Computed values

Si2GeO6 in C2, neutral O vacancy (site 2 of 3), 36-atom cell
functional: DFT (LDA)
calculated largest gap near EF: 4.028 eV
calculated E_LUMO − E_HOMO: 4.028 eV

AlGaIn₄Sb₆ in Pm, neutral V_In (site 4 of 4), 24-atom cell
functional: DFT (r2SCAN)
calculated largest gap near EF: 0.343 eV
calculated E_LUMO − E_HOMO: 0.000 eV